| crystal | symmetry | functional | result |
|---|---|---|---|
| PtSeS | P2/m, monoclinic | r2SCAN+D3(BJ) | energy of mixing from PtS2 and PtSe2 in the R-3m structure 4.021 meV/atom |
| ordered LaP0.8Sb0.2 | C2/m, monoclinic | r2SCAN+SOC | density of states within about 0.2 eV of the Fermi level 0.073 states/eV per atom |